First-principles data

Y3BePS4 [P-43m, #215]
functional: PET-OMat-S (machine-learned potential)
average volume per atom: 22.7 Å^3/atom

AlTa5C6 [Pmmm, #47]
functional: GGA-PBE
ρ: 12.61 g/cc
mean nearest-neighbour distance: 2.210 Å
lattice parameter a: 3.144 Å
lattice parameter b: 4.459 Å
cell length c: 9.432 Å
⟨d_NN⟩ (Al site, 6-fold coordination): 2.198 Å

Co7PtPd6 [P4/mmm], at 8 GPa
functional: vdW-DF2
mean density of states in a window of roughly ±0.4 eV centred on E_F: 1.142 states/eV per atom
spin polarization P close to the Fermi level: -73.77 %
largest atomic spin magnetic moment: 1.804 μ_B

GaInAg2Te4 [Aem2, #39]
functional: SevenNet-l3i5 (machine-learned potential)
S-wave velocity of the polycrystalline material: 1.381 km/s
Debye temperature from elastic constants: 143.5 K